Simulation summary

| Compound | System | Functional | Remark | Result |
|---|---|---|---|---|
| perovskite SrHfO₃ with 2 substitutional Nd_Sr and 1 V_Sr in 8 formula units | lowest in energy of the configurations tested, no applied stress, space group Pm | r2SCAN+rVV10 | not checked against measurements; 4f levels left out | O weight at the valence band maximum (VBM) 0.94; Hf contribution to the conduction band minimum 0.78; Sr contribution to the conduction band minimum 0.10; O contribution to the conduction band minimum 0.08 |
| (B, F) co-doped rutile TiO₂ with 1 B replacing Ti and 1 F replacing O in 16 formula units | lowest-energy config. found, stress σ = 0, s.g. P1 | r2SCAN+rVV10 | not checked against measurements; the rutile cell can't hold a distortion that may lower it | O weight at the valence band maximum (VBM) 0.97; Ti contribution to the conduction band minimum 0.95; O contribution to the conduction band minimum 0.05 |